Simulation summary

compound; case; method; remark; result
clean RuAl(110) surface; "Co atom (in C10H9Co2O4; bonded to 4 C and Co, and to 2 Al and Ru of the surface) of reacted dicobalt hexacarbonyl tert-butylacetylene (split into C10H9Co2O4 (on Al and Ru), 2 × CO (on Ru) and H (on Ru)), coverage 1.00 × 10¹⁴ cm⁻²"; r²SCAN on r²SCAN+rVV10 geometries; other products may be lower; "Bader charge on Co in the ground state 0.14 e; final-state partial charge on Co from Bader analysis, including the charge of the core hole 0.10 e; extra electrons in the adsorbate's Bader volumes with the core hole relative to the ground state (overestimate of charge transfer) 0.88"
alpha-quartz silicon(IV) oxide; nearest-neighbor B_Si–B_Si pair, charge -1, C1 symmetry, local vibrational mode: the highest of 3, in a phonon gap; r2SCAN; its lab check passed, but had no case like this; "Δω_harm (¹¹B → ¹⁰B, both defect B atoms) 20.5 cm^-1; isotopic shift of the harmonic frequency on replacing a neighboring ²⁸Si with ³⁰Si -4.1 cm^-1"
an isolated pair of neutral Mn and Ge atoms; lowest electronic state found, the interaction energy over the bare nuclei's repulsion; scalar-relativistic r²SCAN; not checked against measurements; "screening function χ at an internuclear separation of 0.6 Å 0.0362; screening function χ at an internuclear separation of 0.7 Å 0.0251; screening function χ at an internuclear separation of 0.8 Å 0.0178; screening function χ at an internuclear separation of 0.9 Å 0.0124; screening function χ at an internuclear separation of 1 Å 0.00857; screening function χ at an internuclear separation of 1.1 Å 0.00595"
wurtzite GaN with Sc on 41.7% of the cation sites; (0001) film at -3% biaxial strain, one quasi-random Ga28Sc20N48 cell, uniform polarization reversal through the layered hexagonal structure; LDA; not checked against measurements; "polarization switching barrier 455.7 meV per formula unit; energy of the polarization-reversed state with respect to the starting state, for a fixed dopant arrangement -1.4 meV per formula unit"